Computed values

Within PET-OMAD-S (machine-learned potential), NaN3 (R-3m) (at 6 GPa) is found to have a cell volume per atom of 12.2 Å³/atom. CdMgSe2 (P3m1) was studied in PET-OMAD-S (machine-learned potential), where its cell volume per atom equals 27.2 Å³/atom. CsAu3S2 (P-3m1, No. 164) was studied in r2SCAN, where its electron band mass equals 0.38 m_e. TiTaAl2 (P4/mmm) was studied in PBE (remark: without LO-TO splitting), where its top zone-centre optical mode equals 304 cm⁻¹. Pt2GeSi (P4/mmm, No. 123) was studied in PET-OMat-S (machine-learned potential) (remark: without LO-TO splitting), where its top zone-centre optical mode equals 296 cm⁻¹. hexagonal close-packed Ti (at 6 GPa) was studied in PET-MAD-S 1.6 (machine-learned potential), where its wavenumber of the lowest-lying optical phonon at the Brillouin zone centre (negative if imaginary) equals 109.2 cm⁻¹. Measurements on ScSb (Fm-3m) find a bulk modulus of 58 GPa. rock-salt ScSb was studied in PET-OMat-S (machine-learned potential), where its bulk modulus equals 64 GPa. Within PBEsol, MgCdS2 (P3m1, No. 156) is found to have a cell volume per atom of 23.7 Å³/atom. In the lab, BeSe (zincblende, F-43m) at ambient pressure shows a smallest direct gap of 5.5 eV (direct gap at zone centre). Within LDA, zinc-blende BeSe (F-43m, No. 216) (at 8 GPa) is found to have a computed lowest direct band-gap energy E_dir of 4.837 eV. Experimentally, unstrained AlAs (cubic, F-43m) has a band gap of 2.16 eV (indirect). AlAs (-1% uniaxial strain along [111]) was studied in PBEsol, where its computed VBM–CBM gap equals 1.25 eV. w-BN (P63mc) (+1.5% shear strain between [11-20] and [0001]) was studied in WC, where its directionally averaged hole effective mass (harmonic mean) equals 0.704 m_e. As measured, TiAl3 (I4/mmm) has a resistivity of 20 μΩ cm (film, approximate value). D022 TiAl3 (at 9 GPa) was studied in r2SCAN, where its phonon-limited basal-plane resistivity at 300 K equals 7.616 uOhm cm, its phonon contribution to the c-axis resistivity at 300 K equals 8.192 uOhm cm, its electron-phonon coupling parameter equals 0.151 and its electronic mean free path at T = 300 K equals 18.90 nm.